Calculated properties

Task: estimate the SevenNet-l3i5 (machine-learned potential) result for Ni2InSn3 in Pn-3m.
Answer: average volume per atom 21 Å³ per atom

Task: estimate the GGA-PBEsol result for the tetragonal Ag2Cu(100) surface in No. 129 (d_slab = 9.9 Å).
Answer: N(E) within ~0.2 eV of E_F 0.301 states/eV per atom

Q: What does HSE give for orthorhombic NiPdCu4Si2 in No. 65?
A: The calculated bandgap is 0.0 eV.

Task: estimate the LDA result for the W(Ti) defect (site 2 of 2) in monoclinic Ti3In2Se6 in No. 12 (1/9 substitution).
Answer: N(E) within ~0.4 eV of E_F 0.473 states/eV per atom

Q: What does HSE give for the orthorhombic IST(100) surface in No. 71 (d_slab = 6.5 Å)?
A: The calculated bandgap is 0.0 eV.

Q: What does r²SCAN give for L21 Co2FeSi (remark: doubtful)?
A: The spin polarization near E_F is -20.57 %.

Q: What does r²SCAN give for the tetragonal LaPdBi2(101) surface in No. 129 (d_slab = 8.4 Å)?
A: The N(E) within ~0.2 eV of E_F is 0.623 states/eV per atom.

Task: estimate the r2SCAN+rVV10 result for the Cr(Si) defect in A15 trimolybdenum silicide in No. 223 (1/8 substitution).
Answer: substitution energy E_sub 2.1 eV

Q: What does r²SCAN give for orthorhombic Hf5CdSi4 in No. 74 (distant pair)?
A: The minimum distance between the two cadmium atoms is 4.956 Å.

Q: What does GGA-PBEsol give for monoclinic MgMnIn4Se7S in No. 8 (remark: doubtful)?
A: The N(E) within ~0.4 eV of E_F is 0.158 states/eV per atom and the mixing energy relative to MgMnIn4S8 and MgMnIn4Se8 in the R3m structure is 8.137 meV/atom.

Q: What does LDA give for the hexagonal ScAgGe(10-10) surface in No. 189 (d_slab = 19.7 Å)?
A: The WF is 4.0 eV.

Q: What does r²SCAN give for the neutral Ta(Pd) defect (site 4 of 4) in tetragonal TaPd9Sb2 in No. 123 (24-atom supercell, referenced to the pure elements)?
A: The energy of formation is 0.8 eV.

Q: What does SG4 give for the (001) surface of Ta10Nb in C2/m (21.3 Å film)?
A: The N(E) within ~0.2 eV of E_F is 1.248 states/eV per atom.

Q: What does GGA-PBEsol give for the tetragonal PdZn3(100) surface in No. 139 (d_slab = 7.4 Å)?
A: The N(E) within ~0.2 eV of E_F is 0.293 states/eV per atom.

Task: estimate the GGA-PBEsol result for the orthorhombic TiW2NbO8(010) surface in No. 44 (d_slab = 10.3 Å).
Answer: N(E) within ~0.2 eV of E_F 0.456 states/eV per atom

Q: What does r²SCAN give for orthorhombic BaPtZn3 in No. 36?
A: The E_f is -0.5 eV/atom.